We ran DFT-PBEsol on cubic VMo (Pm-3m, cubic) and found that its near-Fermi-level density of states (DOS, window half-width ≈ 0.4 eV) is 0.843 states/eV per atom.

When Pb substituting for In (6-fold site) in In3S4 (I41/amd) (1 in 12) is calculated with GAM, the near-Fermi-level density of states (DOS, window half-width ≈ 0.4 eV) is 0.271 states/eV per atom.

We ran r2SCAN+rVV10 on Li replacing Zn (LiZn) in tetragonal La2Rh4ZnGa3 (P-4m2, tetragonal) (1/4 substitution) and found that its near-Fermi-level density of states (DOS, window half-width ≈ 0.4 eV) is 0.447 states/eV per atom.

When a neutral Ni-on-As antisite (NiAs) in gersdorffite-P213 (nickel arsenide sulfide) (supercell size: 24 atoms) is calculated with rVV10, the near-Fermi-level density of states (DOS, window half-width ≈ 0.4 eV) is 0.586 states/eV per atom, the near-E_F spin polarization is -8.03 %, the net spin magnetization integrated over the cell is 1.476 μB and the largest local spin magnetic moment μ_spin is 0.754 μB.

We ran DFT-PBEsol on a neutral As vacancy (VAs) (next to 3 Au and 6 Ca) in trigonal CaAuAs (P31m, trigonal) (supercell size: 27 atoms) and found that its near-Fermi-level density of states (DOS, window half-width ≈ 0.4 eV) is 0.227 states/eV per atom.

When Nb replacing W (NbW) (site 2 of 2) in monoclinic W2TiMoSe8 (Cm, monoclinic) (1/4 substitution) is calculated with rVV10, the near-Fermi-level density of states (DOS, window half-width ≈ 0.4 eV) is 0.530 states/eV per atom.

When orthorhombic Ta5GaB2 (Fmmm, orthorhombic) is calculated with rMS-RPBEl, the near-Fermi-level density of states (DOS, window half-width ≈ 0.4 eV) is 0.457 states/eV per atom.

We ran WC on Pd replacing Si (PdSi) in tetragonal dihafnium silicide (I4/mcm, tetragonal) (25% Pd doping) and found that its near-Fermi-level density of states (DOS, window half-width ≈ 0.4 eV) is 0.719 states/eV per atom.

When La2Y2Ge2O (I4/mmm) is calculated with DFT-r2SCAN, the near-Fermi-level density of states (DOS, window half-width ≈ 0.4 eV) is 0.734 states/eV per atom.

We ran DFT-PBEsol on Ag replacing Rh (AgRh) (next to 6 Rh and 6 Sn) in orthorhombic Rh5Sn3 (Cmmm, orthorhombic) (1/20 substitution) and found that its near-Fermi-level density of states (DOS, window half-width ≈ 0.4 eV) is 0.500 states/eV per atom.

When orthorhombic Mg5La6Ag (Cmmm, orthorhombic) is calculated with r2SCAN+SOC, the near-Fermi-level density of states (DOS, window half-width ≈ 0.4 eV) is 0.996 states/eV per atom.

We ran DFT-r2SCAN on a neutral Al vacancy (VAl) in hexagonal La2CuAl3 (P6_3/mmc, hexagonal) (supercell size: 36 atoms) and found that its near-Fermi-level density of states (DOS, window half-width ≈ 0.4 eV) is 0.557 states/eV per atom.

When hexagonal niobium(IV) selenide (P6_3/mmc, hexagonal) is calculated with MS2, the near-Fermi-level density of states (DOS, window half-width ≈ 0.4 eV) is 0.606 states/eV per atom.

When Ca2Ru2BC (P4mm) is calculated with HISS, the near-Fermi-level density of states (DOS, window half-width ≈ 0.4 eV) is 0.309 states/eV per atom and the energy relative to the composition-weighted average of CaRuB and CaRuC in their P4/nmm forms is -23.44 meV/atom.

We ran DFT-PBEsol on SrInSn4 (Immm) and found that its near-Fermi-level density of states (DOS, window half-width ≈ 0.4 eV) is 0.445 states/eV per atom.

When In5N4P (Cm) is calculated with DFT-PBEsol, the near-Fermi-level density of states (DOS, window half-width ≈ 0.4 eV) is 0.083 states/eV per atom.

We ran HISS on Ca replacing Ni (CaNi) in L12 Ni3Sn (Pm-3m, cubic) (4.17% Ca doping) and found that its near-Fermi-level density of states (DOS, window half-width ≈ 0.4 eV) is 0.274 states/eV per atom.

When monoclinic Y8IrZn2 (C2/m, monoclinic) is calculated with HSE12s, the near-Fermi-level density of states (DOS, window half-width ≈ 0.4 eV) is 0.652 states/eV per atom.

When ZrNi5Si (P4/mmm) is calculated with SOGGA11, the near-Fermi-level density of states (DOS, window half-width ≈ 0.4 eV) is 0.391 states/eV per atom.

We ran r2SCAN+D3(BJ)-ATM on orthorhombic UMoC2 (Pnma, orthorhombic) and found that its near-Fermi-level density of states (DOS, window half-width ≈ 0.4 eV) is 0.919 states/eV per atom.

When orthorhombic Ti2MoWGe4Si4 (C222, orthorhombic) is calculated with vdW-DF3-opt2, the near-Fermi-level density of states (DOS, window half-width ≈ 0.4 eV) is 0.400 states/eV per atom.

We ran DFT-PBEsol on tetragonal TlCuF3 (I4/mcm, tetragonal) and found that its near-Fermi-level density of states (DOS, window half-width ≈ 0.4 eV) is 0.292 states/eV per atom.

We ran DFT-PBEsol on neutral interstitial N (N_i) in tetragonal CaPt2O4 (P4_2/mmc, tetragonal) (supercell size: 28 atoms) and found that its near-Fermi-level density of states (DOS, window half-width ≈ 0.4 eV) is 0.423 states/eV per atom.

We ran DFT (LDA) on a neutral Hf-on-Cu antisite (HfCu) in tetragonal HfRh2Cu (P4/mmm, tetragonal) (supercell size: 32 atoms) and found that its near-Fermi-level density of states (DOS, window half-width ≈ 0.4 eV) is 0.508 states/eV per atom.

When a neutral Cu-on-Y antisite (CuY) in hexagonal Mg3Y3CuSi2 (P-62m, hexagonal) (supercell size: 27 atoms) is calculated with DFT-PBEsol, the near-Fermi-level density of states (DOS, window half-width ≈ 0.4 eV) is 0.376 states/eV per atom.

We ran mBEEF on Pt replacing Ir (PtIr) (site 1 of 2) in tetragonal Ti2MnIr2NiAl2 (P-4m2, tetragonal) (1/8 substitution) and found that its near-Fermi-level density of states (DOS, window half-width ≈ 0.4 eV) is 0.361 states/eV per atom.

When Sn2PSe2 (C2/m) is calculated with DFT (LDA), the near-Fermi-level density of states (DOS, window half-width ≈ 0.4 eV) is 0.269 states/eV per atom.

When a neutral Cu vacancy (VCu) (site 4 of 6) in gamma-brass Cu9Al4 (supercell size: 52 atoms) is calculated with optB86b-vdW, the near-Fermi-level density of states (DOS, window half-width ≈ 0.4 eV) is 0.210 states/eV per atom.

When Pb replacing In (PbIn) in D019 Ti3In (1/6 substitution) is calculated with MS-B86bl, the near-Fermi-level density of states (DOS, window half-width ≈ 0.4 eV) is 1.144 states/eV per atom.

We ran DFT-PBEsol on Ni replacing Cr (Ni_Cr) (next to 8 Cr) in cubic V3Cr5 (Im-3m, cubic) (1/20 substitution) and found that its near-Fermi-level density of states (DOS, window half-width ≈ 0.4 eV) is 0.803 states/eV per atom.

When a neutral Al vacancy (VAl) (next to 7 Al, 3 Rh and 1 Ti) in orthorhombic TiRh2Al8 (Immm, orthorhombic) (supercell size: 33 atoms) is calculated with DFT-PBEsol, the near-Fermi-level density of states (DOS, window half-width ≈ 0.4 eV) is 0.427 states/eV per atom.

When Au replacing Pd (AuPd) (11-fold site) in orthorhombic BaPd4B (Pnma, orthorhombic) (1/16 substitution) is calculated with r2SCAN+SOC, the near-Fermi-level density of states (DOS, window half-width ≈ 0.4 eV) is 0.297 states/eV per atom.